Computed values

LaBr2Cl (space group No. 11) by r2SCAN+rVV10 -> mean Bader charge on lanthanum atoms 2.06 e, mean Bader charge on bromine atoms -0.67 e, mean Bader charge on chlorine atoms -0.72 e
FeAuCl5 (space group No. 2) by r2SCAN+U+rVV10 -> net magnetic moment μ 0.0 Bohr magnetons per atom
LiSr2TcH6 (space group No. 164) by DFT (r2SCAN) -> heat of formation -0.6 eV/atom
SrInAl (space group No. 46) by DFT (r2SCAN) -> average interband contribution to Im(ε) in the 800–2500 nm range 27
Sc2Ir3Sn2 (space group No. 160) by DFT (r2SCAN) -> atomic volume 18 Å³ per atom
Ag8Te2S (space group No. 12) by DFT (r2SCAN) -> electric field gradient V_zz at Te 20.0 ×10²¹ V/m², Te quadrupolar asymmetry parameter η_Q 0.81, electric field gradient V_zz at S -5.32 ×10²¹ V/m², S quadrupolar asymmetry parameter η_Q 0.80, size of the S NMR quadrupolar coupling C_Q 8.92 MHz, highest S NQR frequency 4.92 MHz
C7H3BrFNO3 (space group No. 4) by hybrid DFT (HSE06) -> computed band gap E_g 3.5 eV
SrAuZn2Al (space group No. 44) by DFT (r2SCAN) -> elastic tensor component C44 38.5 GPa, elastic tensor component C55 33.3 GPa, elastic tensor component C66 19.9 GPa
SrCaMnSe3 (space group Cmcm) by r2SCAN+rVV10 -> mean Bader charge on strontium atoms 1.54 e, mean Bader charge on calcium atoms 1.48 e, mean Bader charge on manganese atoms 0.99 e, mean Bader charge on selenium atoms -1.34 e
BaSr2Po3 (space group P-3m1) by r2SCAN+rVV10 -> m_h (∥ ab) 0.61 m0, hole effective mass along [001] 0.59 m0
Au4InP10 (space group R3m) by DFT (r2SCAN) -> mean Bader charge on gold atoms -0.19 e, mean Bader charge on indium atoms 0.95 e, mean Bader charge on phosphorus atoms -0.02 e
Li3CrH6 (space group No. 167) by DFT (r2SCAN) -> effective mass of conduction electrons within the a–b plane 1.9 m0, m_e* along c 2.0 m0
Th11Ru12C18 (space group No. 217) by DFT (r2SCAN) -> CIELAB lightness L* 75, CIELAB a* 2, CIELAB b* 2, CIELAB chroma C* 3
AuSiTe (space group No. 12) by hybrid DFT (HSE06) -> computed E_gap with SO coupling 0.00 eV
La3Mg2Sn4 (space group C2/m) by DFT (r2SCAN) -> bulk modulus B 55 GPa
Y5Pt6 (space group No. 65) by DFT (r2SCAN) -> DOS at the Fermi level 0.57 per eV per atom
SrHfS3 (strontium hafnium sulfide) (space group No. 11) by hybrid DFT (HSE06) -> computed direct gap E_g^dir 2.05 eV, computed E_gap with SO coupling 1.84 eV, computed spin-orbit-corrected direct band-gap energy 2.05 eV
La2AgGeSe5 (space group No. 36) by r2SCAN+rVV10 -> centre of gravity of the occupied Ge 4s states with respect to the Fermi energy -8.88 eV, Ge 4p orbital occupancy per atom 2.2, Se 4p orbital occupancy per atom 4.6, centre of gravity of the occupied Se 4p states with respect to the Fermi energy -3.51 eV
La2Ni3 (space group No. 64) by DFT (r2SCAN) -> real relative permittivity (n² − k²) at 633 nm -2.8, imaginary permittivity ε″ at 633 nm 26
PrCd3P3 (space group No. 194) by r2SCAN shifted to the HSE06 gap -> n(0) 3.36, high-frequency relative permittivity 11.3, n at 589 nm 4.34, optical birefringence (λ → ∞) 0.109, Δn(589 nm) 0.105, photon energy at which the direct absorption coefficient reaches 1 μm⁻¹ 1.65 eV
Pd2Au3Bi4 (space group No. 12) by DFT (r2SCAN) -> bare intraband plasma frequency ħω_p 4.58 eV, smallest principal Drude plasma energy ħω_p 3.73 eV, lowest plasmon excitation energy 11.34 eV, LSPR quality factor −ε′/ε″ (λ = 633 nm) 0.19, solar absorptance of an opaque sample 37 %, visible light transmission (VLT) through a 10 nm film 20 %
Mn4Co3Ni (space group I4/mmm) by DFT (r2SCAN) -> first-neighbor distance r(Mn–Co) 2.47 angstrom, first-neighbor distance r(Mn–Ni) 2.49 angstrom
Na3UNp2S6 (space group No. 12) by DFT (r2SCAN) -> U 6d orbital occupancy per atom 2.0, U 5f orbital occupancy per atom 3.1, centre of gravity of the occupied U 5f states with respect to the top of the valence band -0.46 eV, Np 6d orbital occupancy per atom 1.9, Np 5f orbital occupancy per atom 4.2, centre of gravity of the occupied Np 5f states with respect to the top of the valence band -0.97 eV
BaPd3Au2 (space group No. 191) by DFT (r2SCAN) -> size of the Pd NMR quadrupolar coupling C_Q 114 MHz, highest Pd NQR frequency 30.8 MHz
La3Al4Ge4 (space group No. 12) by DFT (r2SCAN) -> DOS at the Fermi level 0.31 per eV per atom
Nb6AuIn (space group No. 200) by DFT (r2SCAN) -> Nb–Nb nearest-neighbor distance 2.56 angstrom, first-neighbor distance r(Nb–Au) 2.92 angstrom, first-neighbor distance r(Nb–In) 2.95 angstrom
Ti2IrPdAl2 (space group P-6m2) by DFT (r2SCAN) -> Bader volume averaged over Ti sites 10.6 Å^3, Bader volume averaged over Ir sites 29.6 Å^3, Bader volume averaged over Pd sites 24.3 Å^3, Bader volume averaged over Al sites 7.6 Å^3
LiLaO2 (space group No. 14) by r2SCAN shifted to the HSE06 gap -> n(0) 1.97, high-frequency relative permittivity 3.90, n at 589 nm 2.01, optical birefringence (λ → ∞) 0.018, Δn(589 nm) 0.019, Abbe number (ν_d) 38
Ruddlesden–Popper BaLa2In2O7 by r2SCAN shifted to the HSE06 gap -> n(0) 2.02, high-frequency relative permittivity 4.07, n at 589 nm 2.06, optical birefringence (λ → ∞) 0.010, Δn(589 nm) 0.010, Abbe number (ν_d) 33
TiVPtZn (space group No. 216) by DFT (r2SCAN) -> interband imaginary permittivity ε″ at 3 eV 22, interband imaginary permittivity ε″ at 5 eV 10
Cu5PuBr12 (space group No. 12) by r2SCAN+U+rVV10 -> J_s 0.18 T, spin polarization of the density of states at the Fermi level 73 %
C5H7Cl2N5 (space group No. 62) by hybrid DFT (HSE06) -> computed direct gap E_g^dir 3.81 eV, computed E_gap with SO coupling 3.81 eV